Computed values

We ran revTPSS on a 2D sheet of MoS2 (+4.5% biaxial strain in its plane) and found that its hole mass (harmonic mean over directions) is 1.527 m_e, its energy relative to the unstrained cell is 57.33 meV/atom and its mean in-plane stress, positive in tension is 6.544 N/m.
We ran DFT (LDA) on Cs2PbGeO4 in C2, No. 5 (remark: doubtful) and found that its hole mass (harmonic mean over directions) is 3.896 m_e.
We ran DFT (PBEsol) on Pb2AlTaO6 in P4/mmm and found that its hole mass (harmonic mean over directions) is 0.457 m_e.
We ran RPBE on MgBi2TiO6 in R3 (+0.8% biaxial strain in the (0001) plane) (remark: doubtful) and found that its hole mass (harmonic mean over directions) is 1.502 m_e.
When Zn2As2O7 in C2/m (-2% biaxial strain in the (010) plane) is calculated with DFT (r2SCAN), the hole mass (harmonic mean over directions) is 1.651 m_e, the energy relative to the unstrained cell is 5.210 meV/atom and the mean in-plane stress, positive in tension is -3.305 GPa.
When InAlN2 in Pmn21 is calculated with DFT (PBE), the hole mass (harmonic mean over directions) is 0.409 m_e.
When cubic double perovskite MgSr2TeO6 is calculated with DFT (PBE) (remark: doubtful), the hole mass (harmonic mean over directions) is 1.118 m_e.
We ran DFT (PBE) on Ag2PbO2 in C2/c, No. 15 (+3% biaxial strain in the (001) plane) (remark: doubtful) and found that its hole mass (harmonic mean over directions) is 1.047 m_e.
When a 2D sheet of ordered WS1.5Se0.5 (+3% uniaxial strain along a shortest lattice vector) is calculated with DFT (LDA) (remark: doubtful), the hole mass (harmonic mean over directions) is 0.413 m_e.
When ordered Mg0.6Cd0.4O in I4/mmm, No. 139 (+1.2% biaxial strain in the (100) plane) is calculated with DFT (PBEsol) (remark: doubtful), the hole mass (harmonic mean over directions) is 0.669 m_e.
We ran GLLB-SC on KO3Cl in Pnma, No. 62 (+2.25% shear strain between [001] and [100]) (remark: doubtful) and found that its hole mass (harmonic mean over directions) is 9.325 m_e.
We ran DFT (LDA) on IrAsS in Pmn21, No. 31 and found that its hole mass (harmonic mean over directions) is 0.436 m_e.
We ran DFT (PBEsol) on MgZn5S3Se3 in P3m1, No. 156 and found that its hole mass (harmonic mean over directions) is 0.328 m_e.
We ran DFT (r2SCAN) on wurtzite H4NF (+0.5% biaxial strain in the (0001) plane) (remark: doubtful) and found that its hole mass (harmonic mean over directions) is 7.202 m_e.
When Pb2ZrSnSe6 in Cm, No. 8 is calculated with DFT (PBE), the hole mass (harmonic mean over directions) is 1.069 m_e.
We ran WC on InS in C2/m (+1% biaxial strain in the (001) plane) and found that its hole mass (harmonic mean over directions) is 0.286 m_e.